Computed values

* hydrolytic Si–O cleavage facilitated by aqueous H2PO4⁻ in a Si(OH)2F-OSi(OH)3 cluster representing SiO2, 1 M etchant, 3 more waters treated explicitly, associative channel: ωB97M-V/SMD//B3LYP-D4 (remark: this method missed its lab check) ΔG of the product complex vs. separated reactants (25 °C) 0.7 kJ mol⁻¹
* aqueous cleavage of the Si-O bond of SiF3-OAs(OH)2 (a cluster model of arsenic-doped oxide) by water, pure water, 3 explicit water molecules added, via the associative pathway: PBE0-D3(BJ)/SMD//B3LYP-D4 (remark: this method missed its lab check) ΔG of the product complex vs. separated reactants (25 °C) 3.2 kJ mol⁻¹
* hafnium–oxygen bond rupture by the combined action of HF and H3O⁺ in water for the Hf(OH)3–OSi(OH)3 cluster representing hafnium silicate, 3 additional explicit water molecules, 1 M preassociated etchant, incoming ligand binds to the metal first: ωB97M-V/C-PCM//B3LYP-D4 (remark: this method missed its lab check; includes the metal's uptake of water; the metal may hold too few waters; forms with a further bridge, which can be much lower, were left out) ΔG of the product complex vs. separated reactants (25 °C) -119.7 kJ mol⁻¹
* Si-N bond breaking by HF (aqueous, SiO_xN_y cluster model Si(OSiH3)3-NHSiH3), 1 M etchant, 3 more waters treated explicitly, associative channel: LC-ωPBE-D3(BJ)/SMD//B3LYP-D4 (remark: this method missed its lab check) ΔG of the product complex vs. separated reactants (25 °C) -6.8 kJ mol⁻¹